| compound | system | theory | remark | result |
|---|---|---|---|---|
| oxidative attack of aqueous H$_2$O$_2$, together with HCl, on the Ge–Si bond of the SiGe model cluster Ge(SiH$_3$)(OH)$_2$-SiH$_3$ | 1 mol dm⁻³ preassociated etchant, 3 further water molecules treated explicitly, oxidation in more than one elementary step | r²SCAN-D4/SMD//B3LYP-D4 | this method missed its lab check | reactant-complex free energy at 25 °C, referenced to the free reactants -5.0 kJ mol⁻¹; Gibbs energy of the first transition state relative to the separated reactants (Si-O forms, Ge-Si breaks and 2 H transfers, 25 °C) 71.7 kJ/mol; free energy of the bond-cleaved intermediate (no replacement group bound) with respect to the isolated reactants at 25 °C 14.1 kJ mol⁻¹; Gibbs energy of the second transition state relative to the separated reactants (Ge-O forms, O-O breaks and 2 H transfers, 25 °C) 32.2 kJ/mol; product-complex free energy at 25 °C, referenced to the free reactants -444.4 kJ mol⁻¹ |
| aqueous Al(OH)$_2$(H$_2$O)-OAl(OH)$_2$(H$_2$O) + H$_2$O$_2$ reaction (Al–O cleaved, etchant O–O bond preserved, Al$_2$O$_3$ cluster model) | 3 additional explicit H₂O, etchant at 1 mol L⁻¹, path starting with binding of the new group at the metal center | ωB97M-V/C-PCM//B3LYP-D4 | this method missed its lab check; includes the metal's uptake of water; the metal may hold too few waters; forms with a further bridge, which can be much lower, were left out | reactant-complex free energy at 25 °C, referenced to the free reactants -8.0 kJ mol⁻¹; ΔG of TS1 for Al-O bond formation at 25 °C with respect to the separate reactants -12.5 kJ mol⁻¹; free-energy difference at 25 °C (first intermediate, with the bond intact and a non-water entering group attached to the metal, minus separated reactants) -25.9 kJ mol⁻¹; ΔG‡(TS2, H transfer) measured from the separated reactants at 25 °C 8.1 kJ mol⁻¹; ΔG of the second intermediate vs. separated reactants (bond intact, new ligand other than H2O on the metal, 25 °C) -3.3 kJ mol⁻¹; Gibbs free energy change from the isolated reactants to transition state 3 (aluminum–oxygen bond scission) at 25 °C 43.4 kJ mol⁻¹ |
| aqueous-phase hydrolysis of the Ga-P linkage by water in the Ga(OH)$_2$(H$_2$O)-PH$_2$ cluster representing GaP | extra explicit H2O: 3, medium: pure water, reaction: hydrolysis | ωB97M-V/C-PCM//B3LYP-D4 | this method missed its lab check; includes the metal's uptake of water; the metal may hold too few waters | reactant-complex free energy at 25 °C, referenced to the free reactants -15.8 kJ mol⁻¹; ΔG(TS1) vs. separated reactants (H transfer, 25 °C) 59.1 kJ mol⁻¹; relative Gibbs free energy of the intermediate at 25 °C (bond not yet cleaved, nothing new on the metal centre apart from water, separated reactants = 0) -2.0 kJ mol⁻¹; product-complex free energy at 25 °C, referenced to the free reactants -14.2 kJ mol⁻¹ |
| the aqueous cleavage of the Al-O bond of Al(OH)2(H2O)-OSi(OH)3 (a cluster model of a silicate of Al) by water | 3 further explicit waters, in pure water, hydrolysis | PBE0-D3(BJ)/SMD//B3LYP-D4 | this method missed its lab check; includes the metal's uptake of water; the metal may hold too few waters; forms with a further bridge, which can be much lower, were left out | reactant-complex free energy at 25 °C, referenced to the free reactants -22.7 kJ mol⁻¹; ΔG(separated reactants → TS) at 25 °C for Al–O rupture 21.4 kJ mol⁻¹; product-complex free energy at 25 °C, referenced to the free reactants 1.3 kJ mol⁻¹ |
| aqueous Si-O scission with OH⁻ as the etching species (Si(OH)$_3$-OSi(OH)$_3$ cluster for SiO$_2$) | no further explicit waters, etchant at 1 mol/L, associative path | ωB97M-V/C-PCM//B3LYP-D4 | this method missed its lab check; with so few waters the separated reactants lie too high, so the etchant seems too reactive | reactant-complex free energy at 25 °C, referenced to the free reactants -91.3 kJ mol⁻¹; Gibbs free energy of the first transition state (Si-O bond formation and H transfer) relative to the separated reactants at 25 °C -50.6 kJ mol⁻¹; Gibbs free energy of the intermediate (adduct) relative to the separated reactants at 25 °C -78.5 kJ mol⁻¹; free energy of the second transition state (Si–O bond breaking) relative to the isolated reactants at 25 °C -57.4 kJ mol⁻¹; product-complex free energy at 25 °C, referenced to the free reactants -77.4 kJ mol⁻¹ |
| aqueous cleavage of the Si-Si bond of Si(OH)-Si across the dimer of a nine-atom cage cut from Si(100) and capped with H (a cluster model of silicon) by water | pure water, 3 explicit water molecules added, direct reaction, no adduct formed | ωB97M-V/C-PCM//B3LYP-D4 | this method missed its lab check | reactant-complex free energy at 25 °C, referenced to the free reactants 13.3 kJ mol⁻¹; relative Gibbs free energy of transition state 1 at 25 °C (Si–O bond making, Si–Si bond breaking and H transfer, separated reactants = 0) 83.4 kJ mol⁻¹; Gibbs free energy of the intermediate (bond cleaved, new group on the central atom) relative to the separated reactants at 25 °C 69.2 kJ mol⁻¹; ΔG‡ of TS2 (2 H transfers) measured from the separated reactants at 25 °C 75.3 kJ mol⁻¹; product-complex free energy at 25 °C, referenced to the free reactants -75.2 kJ mol⁻¹ |
| aqueous cleavage of the Si-H bond of Si(OSiH3)(SiH3)(OH)-H (a cluster model of silicon with oxygen) by OH⁻ | 3 additional explicit water molecules, 1 M etchant, associative mechanism | r²SCAN-D4/SMD//B3LYP-D4 | this method missed its lab check | reactant-complex free energy at 25 °C, referenced to the free reactants -18.4 kJ mol⁻¹; ΔG$_{TS1}$ vs. isolated reactants (Si–O bond making plus 2 H transfers, T = 25 °C) 21.9 kJ mol⁻¹; Gibbs free energy at 25 °C of adduct intermediate Int1 referenced to the infinitely separated reactants 0.6 kJ mol⁻¹; free energy of the second transition state (Si–H bond breaking) relative to the isolated reactants at 25 °C 16.4 kJ mol⁻¹; ΔG of the second intermediate vs. separated reactants (bond broken, new group bound to the center, 25 °C) -3.5 kJ mol⁻¹; product-complex free energy at 25 °C, referenced to the free reactants -110.3 kJ mol⁻¹ |
| aqueous Ge–N bond scission via acid hydrolysis with H$_3$O⁺ in a Ge(OH)$_3$-NHGe(OH)$_3$ cluster representing the oxidized surface of germanium nitride | 3 additional explicit water molecules, 1 M etchant, associative mechanism | ωB97M-V/SMD//B3LYP-D4 | this method missed its lab check | reactant-complex free energy at 25 °C, referenced to the free reactants 17.9 kJ mol⁻¹; ΔG of TS1 for Ge-O bond formation at 25 °C with respect to the separate reactants 26.7 kJ mol⁻¹; Gibbs free energy of the intermediate (adduct) relative to the separated reactants at 25 °C 12.9 kJ mol⁻¹; free energy of the second transition state (Ge–N bond breaking and hydrogen transfer) with respect to the isolated reactants at 25 °C 39.0 kJ mol⁻¹; product-complex free energy at 25 °C, referenced to the free reactants -19.4 kJ mol⁻¹ |